Calculated properties

crystal & symmetry & method & remark & enthalpy of formation [eV/atom] & observed \\
\hline
Mg2ZrO4 & I-42d, tetragonal & r²SCAN & - & -3.10 & - \\
Ti2NbN3 & Pmmm, orthorhombic & WC & doubtful: it includes the strain energy of another functional's geometry & -1.65 & - \\
SiO2 & P6422 & r²SCAN & - & -3.01 & SiO2 (phase not stated): formation enthalpy = -910.9 kJ/mol (298.15 K, solid) \\
In5Ga3Te8 & C2, monoclinic & PET-OMat-S (machine-learned potential) & - & -0.29 & - \\